DFT results

gaseous CMe4⁺, doublet, cation of: neopentane by ωB97X-D3(BJ) => minimum Hirshfeld charge on a single CH₃ group 0.17 e, most positive Hirshfeld charge on a single CH₃ group 0.36 e, stockholder (Hirshfeld) charge on the C atom that carries no H 0.12 e, min. Hirshfeld spin on one CH₃ group 0.09, maximum Hirshfeld spin population on a single CH₃ group 0.53, spin population from Hirshfeld analysis on the carbon atom carrying no hydrogen 0.21
gaseous Hacac⁺, doublet, cation of: acetylacetone (enol) by ωB97X-D3(BJ) => minimum Hirshfeld charge on a single CH₃ group 0.19 e, most positive Hirshfeld charge on a single CH₃ group 0.22 e, lowest Hirshfeld net atomic charge for carbon with no bonded hydrogen neighbour 0.19 e, Hirshfeld charge of the most positive C site with no H attached 0.22 e, q_Hirshfeld(OH group) 0.13 e, q_Hirshfeld(CH group) 0.18 e
gaseous guan, name: the neutral radical of the N,N'-diisopropyl-2-dimethylamidoguanidinato ligand by ωB97X-D3(BJ) => minimum Hirshfeld charge on a single CH₃ group 0.01 e, most positive Hirshfeld charge on a single CH₃ group 0.07 e, charge on each CH unit by Hirshfeld partitioning 0.04 e, lowest net atomic charge on N from Hirshfeld population analysis -0.15 e, most positive Hirshfeld charge on a single N atom -0.14 e, stockholder (Hirshfeld) charge on the C atom that carries no H 0.13 e
gaseous tBuNH2⁺, doublet, cation of: tert-butylamine by ωB97X-D3(BJ) => minimum Hirshfeld charge on a single CH₃ group 0.13 e, most positive Hirshfeld charge on a single CH₃ group 0.17 e, stockholder (Hirshfeld) charge on the C atom that carries no H 0.06 e, q_Hirshfeld(NH₂ group) 0.51 e, min. Hirshfeld spin on one CH₃ group 0.03, maximum Hirshfeld spin population on a single CH₃ group 0.15
gaseous HiPr-fmd⁺, doublet, cation of: N,N'-diisopropylformamidine by ωB97X-D3(BJ) => minimum Hirshfeld charge on a single CH₃ group 0.09 e, most positive Hirshfeld charge on a single CH₃ group 0.10 e, minimum Hirshfeld charge on a single CH group 0.07 e, most positive Hirshfeld charge on a single CH group 0.25 e, stockholder (Hirshfeld) charge on the N atom that carries no H -0.07 e, q_Hirshfeld(NH group) 0.23 e
gaseous Hacnac⁺, doublet, cation of: 4-methylamino-3-penten-2-one by ωB97X-D3(BJ) => minimum Hirshfeld charge on a single CH₃ group 0.15 e, most positive Hirshfeld charge on a single CH₃ group 0.26 e, lowest Hirshfeld net atomic charge for carbon with no bonded hydrogen neighbour 0.13 e, Hirshfeld charge of the most positive C site with no H attached 0.17 e, q_Hirshfeld(NH group) 0.15 e, q_Hirshfeld(CH group) 0.15 e
gaseous tBuCHO, name: 2,2-dimethylpropanal by ωB97X-D3(BJ) => minimum Hirshfeld charge on a single CH₃ group 0.02 e, most positive Hirshfeld charge on a single CH₃ group 0.03 e, stockholder (Hirshfeld) charge on the C atom that carries no H -0.02 e, q_Hirshfeld(CH group) 0.18 e, O Hirshfeld charge -0.24 e
gaseous TMCTS⁺, doublet, cation of: 2,4,6,8-tetramethylcyclotetrasiloxane by ωB97X-D3(BJ) => minimum Hirshfeld charge on a single CH₃ group -0.01 e, most positive Hirshfeld charge on a single CH₃ group 0.32 e, minimum Hirshfeld charge on a single SiH group 0.44 e, most positive Hirshfeld charge on a single SiH group 0.64 e, lowest net atomic charge on O from Hirshfeld population analysis -0.34 e, most positive Hirshfeld charge on a single O atom -0.31 e
gaseous Hnacnac⁺, doublet, cation of: N,N'-dimethyl-2,4-pentanediimine (enamine) by ωB97X-D3(BJ) => minimum Hirshfeld charge on a single CH₃ group 0.12 e, most positive Hirshfeld charge on a single CH₃ group 0.23 e, lowest Hirshfeld net atomic charge for carbon with no bonded hydrogen neighbour 0.08 e, Hirshfeld charge of the most positive C site with no H attached 0.13 e, q_Hirshfeld(NH group) 0.12 e, q_Hirshfeld(CH group) 0.11 e
gaseous OSiMe3, name: trimethylsiloxyl radical by ωB97X-D3(BJ) => minimum Hirshfeld charge on a single CH₃ group -0.07 e, most positive Hirshfeld charge on a single CH₃ group -0.05 e, Si Hirshfeld charge 0.43 e, O Hirshfeld charge -0.23 e, min. Hirshfeld spin on one CH₃ group 0.01, maximum Hirshfeld spin population on a single CH₃ group 0.06
gaseous NsBu2, name: di-sec-butylaminyl radical by ωB97X-D3(BJ) => minimum Hirshfeld charge on a single CH₃ group 0.00 e, most positive Hirshfeld charge on a single CH₃ group 0.02 e, charge on each CH₂ unit by Hirshfeld partitioning 0.01 e, charge on each CH unit by Hirshfeld partitioning 0.03 e, N Hirshfeld charge -0.13 e, min. Hirshfeld spin on one CH₃ group 0.01